| crystal | system | method | remark | result |
|---|---|---|---|---|
| bare Ru(0001) | reaction Ru(dmbd)(CO)3 → Ru(dmbd)(CO)2* + CO* (Ru(dmbd)(CO)3 = tricarbonyl(2,3-dimethylbutadiene)ruthenium) at a full inhibitor layer of trimethoxy(propyl)silane (bound by Si(nPr)(OMe)3 → SiC6H15O3* + ½ H2; 1.9 per nm²), 1.57 nm² cell | optB88-vdW//r2SCAN+rVV10 | not checked against measurements; from a constrained structure, not a true saddle; the inhibitors move aside, over an unknown barrier; the top may be a constrained point on the way into the layer | transition-state energy (relative to the separated reactants) 2.54 eV |
| OH-terminated amorphous SiO2 (4.1 OH nm⁻²) | reaction [C4H7O2]* + HfCp(NMe2)3 → NMe2* + [C4H7O2]Hf(C5H5)(NMe2)2 (HfCp(NMe2)3 = (cyclopentadienyl)tris(dimethylamido)hafnium) at a full inhibitor layer of butanoic acid (bound by nPrCOOH + OH* → C4H7O2* + H2O; 3.4 per nm²), less one molecule per cell,, 1.45 nm² periodic slab model | optB88-vdW//r2SCAN+rVV10 | not checked against measurements; a higher saddle may lie on the way; an unconfirmed saddle; one patch of a glass that a learned potential made; the slab has a lower form | transition-state energy (relative to the separated reactants) 0.24 eV; activation barrier (from the adsorbed state) 1.79 eV |
| W(110) (clean surface) | reaction Si2Cl6 → Si2Cl5* + Cl* at a full inhibitor layer of butanethiol (bound by BuSH → C4H9* + S* + ½ H2; 2.7 per nm²), 1.48 nm² periodic slab model | r2SCAN+rVV10 | not checked against measurements; an unconfirmed saddle | transition-state energy (relative to the separated reactants) 0.42 eV; activation barrier (from the adsorbed state) 1.08 eV; shift of the transition-state energy by the inhibitor (inhibited less uninhibited surface, each at its best site) 1.13 eV |
| amorphous Al2O3 with 7.2 OH per nm² | reaction O-[C4H12NSi]* + Mo(NMe2)4 → O-Mo(NMe2)3* + [C4H12NSi]NMe2 (Mo(NMe2)4 = tetrakis(dimethylamido)molybdenum) at a full inhibitor layer of bis(dimethylamino)dimethylsilane (bound by SiMe2(NMe2)2 + H* → SiC4H12N* + C2H7N; 1.8 per nm²), less one molecule per cell,, 1.11 nm² cell | r2SCAN+rVV10 | not checked against measurements; from a constrained structure, not a true saddle; one patch of a glass that a learned potential made; the slab has a lower form; the true top may be higher | transition-state energy (relative to the separated reactants) 1.00 eV |
| OH-terminated amorphous HfO2 (6.7 OH nm⁻²) | reaction O-H* + MoO2Cl2 → O-MoO2Cl* + HCl at a full inhibitor layer of acetylacetone (enol) (bound by Hacac + OH* → C5H7O2* + H2O; 3.3 per nm²), less one molecule per cell,, 1.19 nm² periodic slab model | HSE06-D3(BJ)//r2SCAN+rVV10 | not checked against measurements; from a constrained structure, not a true saddle; one patch of a glass that a learned potential made; the products lie above the transition state | transition-state energy (relative to the separated reactants) -1.08 eV; shift of the transition-state energy by the inhibitor (inhibited less uninhibited surface, each at its best site) 0.07 eV |
| Cu(111) (clean surface) | reaction Ru(dmbd)(CO)3 → Ru(dmbd)(CO)2* + CO* (Ru(dmbd)(CO)3 = tricarbonyl(2,3-dimethylbutadiene)ruthenium) at a full inhibitor layer of ethanol (bound by EtOH → C2H5O* + ½ H2; 4.7 per nm²), 1.48 nm² periodic slab model | optB88-vdW//r2SCAN+rVV10 | not checked against measurements; from a constrained structure, not a true saddle; the inhibitors move aside, over an unknown barrier | transition-state energy (relative to the separated reactants) 0.48 eV; activation barrier (from the adsorbed state) 1.11 eV |
| amorphous Si3N4 with 4.3 NH2 and 4.3 NH per 100 Å² of surface | reaction N-H* + HfCl4 → N-HfCl3* + HCl at a full inhibitor layer of pivalic acid (bound by tBuCOOH + NH2* → C5H9O2* + NH3; 3.4 per nm²), less one molecule per cell,, 1.16 nm² periodic slab model | rev-vdW-DF2//r2SCAN+rVV10 | not checked against measurements; from a constrained structure, not a true saddle; its edge-sharing tetrahedra may be unusually reactive; one patch of a glass that a learned potential made; the slab has a lower form; the true top may be higher | transition-state energy (relative to the separated reactants) 0.76 eV; activation barrier (from the adsorbed state) 1.80 eV; shift of the transition-state energy by the inhibitor (inhibited less uninhibited surface, each at its best site) 1.83 eV |
| TiN(100) (clean surface) | reaction HfCl4 → HfCl3* + Cl* at a full inhibitor layer of butylphosphonic acid (bound by BuPO3H2 → PC4H10O3* + ½ H2; 5.6 per nm²), 1.78 nm² periodic slab model | rev-vdW-DF2//r2SCAN+rVV10 | not checked against measurements; from a constrained structure, not a true saddle | transition-state energy (relative to the separated reactants) 7.56 eV; shift of the transition-state energy by the inhibitor (inhibited less uninhibited surface, each at its best site) 9.22 eV |